Computed values

UHfN2 [R-3m] / r2SCAN / uranium 6d density of states at the Fermi energy per eV per uranium atom: 0.26 / uranium 5f density of states at the Fermi energy per eV per uranium atom: 0.70 / hafnium 5d density of states at the Fermi energy per eV per hafnium atom: 0.22 / nitrogen 2p density of states at the Fermi energy per eV per nitrogen atom: 0.047
Sr2IrGa7 [P-4m2] / r2SCAN / Ir 5d electron count per atom (filled states): 8.2 / normalized first moment of the occupied Ir 5d projected density of states about E_F: -2.27 eV / Ga 4s electron count per atom (filled states): 1.1 / normalized first moment of the occupied Ga 4s projected density of states about E_F: -6.75 eV / Ga 4p electron count per atom (filled states): 2.3 / normalized first moment of the occupied Ga 4p projected density of states about E_F: -3.36 eV